DFT results

| Compound | Space group | System | Theory | Remark | Result |
|---|---|---|---|---|---|
| monoclinic HfO$_2$ | - | complex of aluminum incorporated on the hafnium sublattice and an interstitial copper atom (Al$_\text{Hf}$–Cu$_\text{i}$), charge 0 | DFT (r2SCAN) | such values missed their lab check | initial-state O 1s core-level binding-energy shift relative to the perfect crystal (single atom 1.7 Å from the defect center, lower value of the 2 inequivalent sites at that distance) 0.12 eV; O 1s BE(defective) − BE(pristine), initial state only, single atom, higher-valued of 2 kinds of site at 1.7 Å from the defect centre 0.18 eV; O 1s E$_B$(defective) − E$_B$(pristine) in the initial-state picture for an atom 2.0 Å from the defect centre 0.06 eV; initial-state O 1s core-level binding-energy shift relative to the perfect crystal (single atom 2.6 Å from the defect center, lower value of the 2 inequivalent sites at that distance) -0.65 eV; O 1s BE(defective) − BE(pristine), initial state only, single atom, higher-valued of 2 kinds of site at 2.6 Å from the defect centre -0.02 eV; initial-state O 1s core-level binding-energy shift relative to the perfect crystal, averaged over 2 atoms 2.8 Å from the defect center -0.09 eV |
| Ru/Ni(111) (single adatom, 1.5% biaxial tensile strain) | - | - | RPBE | the same calculation in r2SCAN+rVV10 missed its lab check on metal adatoms | adsorption energy referenced to the isolated gas-phase atom (negative if bound) -4.008 eV |
| 2H-S$_2$W | No. 194 | complex of molybdenum incorporated on the tungsten sublattice and an interstitial hydrogen atom (Mo$_\text{W}$–H$_\text{i}$), 2H polytype, at the measured lattice, charge 0, Cs symmetry, local vibrational mode: the 3rd highest of 4, a bend or wag of H across its bond to S | hybrid DFT (HSE06) | - | vibrational frequency in the harmonic approximation 617 1/cm |
| zirconium adatom on magnesium (0001) | - | - | transition-state theory on r2SCAN+rVV10 | this method missed its lab check on barriers; only a scale, as the barrier is under 3 kT | Γ$_{hop}$ per path in the easiest direction at 100 °C 8.4e+10 s⁻¹; Γ$_{hop}$ per path in the easiest direction at 250 °C 1.8e+11 s⁻¹; Γ$_{hop}$ per path in the easiest direction at 400 °C 2.8e+11 s⁻¹ |
| the product complex of the gas-phase reaction Ru(dmpd)2 + SiH(NH2)3 → RuH(dmpd) + Si(NH2)3(CH(C(CH2)(CH3))2) | - | singlet; second reactant: a molecular model of a hydride on nitride; surface modeled: silicon nitride; dmpd: 2,4-dimethylpentadienyl | ωB97X-D3(BJ) | - | entropy difference ΔS vs. free reactants (298 K, 1 bar) -195.6 J/(mol K); Ru–N distance for the extra bond between the two reactants 2.17 Å; MBO of the extra Ru–N bond between the two reactants 0.40; Hirshfeld charge of the first reactant fragment -0.14 e |
| the reaction Mo(HI)(NH)I* → Mo(NH)I* + HI* on Mo/N-terminated β-Mo2N(001) | - | - | r2SCAN+rVV10//rev-vdW-DF2 | the same calculation in rev-vdW-DF2 missed its lab check; the program warned about an electronic state | forward barrier E$_a$,fwd, referenced to the adsorbed reactant 0.05 eV |
| h-BN | No. 194 | complex of aluminum incorporated on the boron sublattice and a boron-on-nitrogen antisite (AlB–BN), at the measured lattice, charge +1, spin 1/2, about Cs symmetry, nucleus: Al with 3 N at 1.77 to 1.99 Å, part of the defect, 2.19 Å from the atom with the most spin | hybrid DFT (HSE06) | the sign means little, as η is near 1 | ²⁷Al nuclear quadrupole coupling constant (NQCC) 15.8 MHz; EFG asymmetry parameter η 0.90 |
| a free-standing (10-11) film of 6 cation layers cut from hexagonal (P-3m1) La2O3 | - | indexed on a 3.9 × 3.9 × 6.1 Å cell, 2×1 cell, with 3 H2O taken up on each face per 55 Å² cell | r2SCAN+rVV10 | not checked against measurements | mean cation–OH bond distance for 3-fold coordinated OH at the surface 2.55 Å; average Bader charge of surface OH bonded to 3 cations -0.77 e; mean cation–OH bond distance for 4-fold coordinated OH at the surface 2.65 Å; average Bader charge of surface OH bonded to 4 cations -0.77 e |
| bare monoclinic ZrO2(-111) | - | F atom (in F3S; bonded to S, and to Zr of the surface; F-S 1.81 Å, F-surface Zr 2.29 Å) of reacted SF4 (split into F3S (on O and Zr) and F (on Zr)), coverage 0.75 per nm² | HSE06 ΔSCF on r2SCAN+rVV10 geometries | not checked against measurements; other products may be lower | core-level F 1s binding-energy shift relative to F bonded to S in gaseous SF$_4$, a mean over 4 such atoms -3.06 eV |
| the gas-phase protolysis MoO2(NH2)Br + NH3 → MoO2(NH2)2 + HBr | - | - | transition-state theory with Eckart tunneling on PBE0-D3(BJ)//ωB97X-D3(BJ) | the same calculation in ωB97M-V missed its lab check on rates | log₁₀ of the rate coefficient in cm³ molecule⁻¹ s⁻¹ at 100 °C in the high-pressure limit -20.3; log₁₀ of the rate coefficient in cm³ molecule⁻¹ s⁻¹ at 200 °C in the high-pressure limit -18.9; log₁₀ of the rate coefficient in cm³ molecule⁻¹ s⁻¹ at 300 °C in the high-pressure limit -17.9; log₁₀ of the rate coefficient in cm³ molecule⁻¹ s⁻¹ at 400 °C in the high-pressure limit -17.2 |
| AlCV$_2$ | No. 194 | interstitial tantalum atom (Ta$_\text{i}$) | PBEsol on r2SCAN geometries | not checked against measurements; it pushes an atom of V off its site | dissolution energy of Ta, referenced to bulk Ta 4.25 eV |
| Al(CH3CH(CH2)CH3)(EtCp) adsorbed on Al-terminated Ni2Al3(10-11) | - | - | RPBE//rev-vdW-DF2 | the same calculation in rev-vdW-DF2 missed its lab check; an adsorbate's ring lies on the surface, and has nearly left its metal | E$_{form}$ (ref. Al(s), CH$_4$(g), H$_2$(g)) 11.03 eV |